Calculated properties

Within LAK ΔSCF on r²SCAN geometries, an O atom (of a hydroxyl; neighbours Ga at 1.97 Å (which has 5 O), Ga at 2.09 Å (5 O), Zn at 2.35 Å (5 O); H at 0.971 Å; 0.97 Å from the defect) at interstitial H (charge -1; as a hydroxyl; nearest metals Ga at 2.5 Å, Ga at 2.5 Å, Ga at 2.8 Å, Ga at 2.9 Å and In at 3.0 Å) in InGaZnO4 with an amorphous structure (remark: a learned potential made the glass; metals trap two of the electrons, and in HSE06 such forms are almost never as stable as charge +1; includes a lasting rearrangement of the glass; without the cell's charged background, about 0.2 eV higher per unit of positive charge) is found to have an E_B(O 1s) − ⟨E_B(O 1s, defect-free film)⟩ of 1.30 eV.
An O atom (bonded to 2 Si at 1.63 to 1.65 Å with an angle of 141°; 4.1 Å from the defect's centre; 0.8 Å into the amorphous SiO2 from the interface) at a Si dangling bond (backed by three Si, a centre of the Pb family) (charge +1; 1.3 Å into the Si from the interface) in a stack of SiO2 on Si(111) was studied in HSE06 ΔSCF (remark: atoms' shifts narrowly missed their lab check; one small model of the interface), where its ΔBE(O 1s) vs. the interior mean of defect-free amorphous SiO2 equals -0.67 eV.
Within HSE06 ΔSCF on r²SCAN+rVV10 geometries, an O atom (in a molecule with no bond to the surface; bonded to P) of intact adsorbed BuPO3H2 on amorphous SiO2 with a surface Si-CH3 density of 4.1 nm⁻² (surface coverage 0.69 nm⁻²) (remark: not checked against measurements; one small patch, and a learned potential made the glass) is found to have a core-level O 1s binding-energy shift (relative to O bonded to P in gaseous BuPO3H2) of -1.34 eV.
Within RPBE ΔSCF on r²SCAN+rVV10 geometries, an O atom (bonded to H and C, and to Ru of the surface) of intact adsorbed EtOH on bare Ru(0001) (coverage 0.99 per nm²) (remark: not checked against measurements) is found to have a core-level O 1s binding-energy shift (relative to O bonded to H and C in gaseous EtOH, after adding the adsorbate-free surface's work function) of -1.02 eV.
C at the O position in c-indium sesquioxide (charge +2, atom: O with 1 C at 1.28 Å and 2 In at 2.34 to 2.39 Å, 1.3 Å from the defect) was studied in r²SCAN ΔSCF (remark: such values missed their lab check), where its binding-energy shift of the O 1s photoemission peak from its position in the defect-free material equals 3.44 eV, its initial-state term of ΔE_B(O 1s) (defective minus perfect crystal) equals 2.99 eV and its final-state contribution to the O 1s core-level shift relative to the perfect crystal equals 0.45 eV.
An O atom (bonded to 4 Hf at 2.07 to 2.30 Å; 2.1 Å from the defect's centre; 5.2 Å into the monoclinic HfO2 from the interface) at interstitial H (charge -1; 4.5 Å into the monoclinic HfO2 from the interface) in a stack of HfO2 (monoclinic, (001) orientation) on SiO2 (amorphous) was studied in HSE06 ΔSCF (remark: atoms' shifts narrowly missed their lab check; one small model of the interface), where its O 1s chemical shift relative to the same atom in the absence of the defect equals -0.57 eV.
Within HSE06 ΔSCF on r²SCAN geometries, an O atom (of a hydroxyl; neighbours Zn at 2.09 Å (which has 4 O), Zn at 2.13 Å (5 O), In at 2.19 Å (6 O); H at 0.976 Å; 0.98 Å from the defect) at interstitial H (charge -1; as a hydroxyl; nearest metals Zn at 2.3 Å, Zn at 2.5 Å, Zn at 2.6 Å, In at 2.7 Å and Zn at 3.0 Å) in amorphous In-Zn oxide (In:Zn = 1:3) (remark: a learned potential made the glass; it may ionize in a larger cell; metals trap two of the electrons, and in HSE06 such forms are almost never as stable as charge +1; without the cell's charged background, about 0.2 eV higher per unit of positive charge) is found to have an E_B(O 1s) − ⟨E_B(O 1s, defect-free film)⟩ of 1.75 eV.
Within PBEsol ΔSCF on HSE06 geometries, an O atom (bonded to 1 H at 0.97 Å, 1 Zr at 2.13 Å and 1 Hf at 2.18 Å; bonded to the added H; 1.1 Å into the orthorhombic Hf0.5Zr0.5O2 from the interface) at interstitial H (charge +1; 0.4 Å into the orthorhombic Hf0.5Zr0.5O2 from the interface) in a stack of orthorhombic Hf0.5Zr0.5O2(100)/amorphous SiO2 stack (remark: atoms' shifts narrowly missed their lab check; one small model of the interface; the alloy is an ordered stand-in) is found to have an O 1s chemical shift relative to the same atom in the absence of the defect of 2.14 eV, an initial-state O 1s binding energy shift relative to the same atom in the defect-free structure of 1.28 eV and a final-state term of ΔE_B(O 1s) relative to the same atom in the defect-free model of 0.86 eV.
An O atom (bonded to 2 Al at 1.77 to 1.83 Å and 1 Zr at 2.15 Å; 0.1 Å into the amorphous Al2O3 from the interface) in a stack of amorphous Al2O3 capped with amorphous ZrO2 was studied in HSE06 ΔSCF (remark: atoms' shifts narrowly missed their lab check; one small model of the interface; includes this model's interface dipole), where its O 1s BE shift (reference: mean peak position inside the amorphous ZrO2 film) equals 0.83 eV.
Within PBEsol ΔSCF on r²SCAN+rVV10 geometries, an O atom (bonded to 4 Cu of the surface) of reacted O3 (split into O (on Cu) and O2 (on Cu)) on clean Cu(100) (surface coverage 0.99 nm⁻²) (remark: not checked against measurements; other products may be lower) is found to have an O 1s XPS BE shift (ref. O bonded to O in O3 gas, adsorbate-free surface WF added) of -7.74 eV.
Au at the Al position in corundum (aluminium oxide) (charge -2, atom: O with 3 Al at 1.78 to 1.87 Å, 2.7 Å from the defect) was studied in r²SCAN ΔSCF (remark: such values missed their lab check), where its binding-energy shift of the O 1s photoemission peak from its position in the defect-free material equals -1.76 eV, its initial-state term of ΔE_B(O 1s) (defective minus perfect crystal) equals -1.73 eV and its final-state contribution to the O 1s core-level shift relative to the perfect crystal equals -0.03 eV.
Within PBEsol ΔSCF on HSE06 geometries, an O atom (bonded to 2 Si at 1.61 to 1.70 Å with an angle of 160°; 1.7 Å from the defect's centre; at the Si/SiO2 interface at the channel's lower face) at a Si dangling bond (backed by two Si and one O) (charge -1; 0.1 Å into the Si from the Si/SiO2 interface at the channel's lower face) in a stack of film of HfO2 on SiO2-covered Si(001) (remark: atoms' shifts narrowly missed their lab check; one small model of the interface) is found to have an O 1s chemical shift relative to the same atom in the absence of the defect of -0.91 eV, an initial-state O 1s binding energy shift relative to the same atom in the defect-free structure of -0.68 eV and a final-state term of ΔE_B(O 1s) relative to the same atom in the defect-free model of -0.23 eV.
An O atom (bonded to C, and to Hf of the surface) of intact adsorbed EtCOOH on amorphous HfO2 with 6.7 OH per nm² (coverage 0.84 per nm²) was studied in HSE06 ΔSCF on r²SCAN+rVV10 geometries (remark: not checked against measurements; one small patch, and a learned potential made the glass), where its core-level O 1s binding-energy shift (relative to O bonded to C in gaseous EtCOOH) equals -0.73 eV.
An O atom (bonded to 5 La at 2.35 to 2.96 Å; 4.4 Å into the amorphous La2O3 from the interface) in a stack of amorphous SiO2 capped with amorphous La2O3 was studied in r²SCAN ΔSCF on HSE06 geometries (remark: atoms' shifts narrowly missed their lab check; one small model of the interface), where its O 1s BE shift (reference: mean peak position inside the amorphous La2O3 film) equals 0.16 eV.
An O atom (of a hydroxyl; neighbours Ga at 1.85 Å (which has 4 O), In at 2.21 Å (6 O); H at 1.000 Å; 1.0 Å from the defect) at interstitial H (charge +1; as a hydroxyl; nearest metals Ga at 2.4 Å, In at 2.6 Å, In at 2.9 Å, Zn at 3.0 Å and Ga at 3.1 Å) in a-InGaZnO (In:Ga:Zn = 2:3:1) was studied in r²SCAN ΔSCF (remark: a learned potential made the glass; includes a lasting rearrangement of the glass; without the cell's charged background, about 0.2 eV higher per unit of positive charge), where its E_B(O 1s) − ⟨E_B(O 1s, defect-free film)⟩ equals 1.06 eV.
Within r²SCAN ΔSCF on HSE06 geometries, an O atom (bonded to 1 H at 0.97 Å, 1 Zn at 2.03 Å and 2 In at 2.12 to 2.33 Å; bonded to the added H; 5.4 Å into the amorphous InGaZnO4 from the interface) at Al on Ga's site with added H (charge +1; 6.1 Å into the amorphous InGaZnO4 from the interface) in a stack of amorphous InGaZnO4 capped with amorphous HfO2 (remark: atoms' shifts narrowly missed their lab check; one small model of the interface) is found to have a ΔBE(O 1s) vs. the interior mean of defect-free amorphous InGaZnO4 of 2.09 eV.